bare Ru(0001) surface, H2 adsorbed on a full inhibitor layer of isopropanol (bound by iPrOH → C3H7O* + ½ H2; 3.8 per nm²), 1.57 nm² cell | rev-vdW-DF2//r2SCAN+rVV10 (remark: r2SCAN+rVV10 missed its lab check on layers' densities and losses; the adsorbed molecule has a nearly broken bond) | non-dissociative adsorption energy (negative if bound) -0.27 eV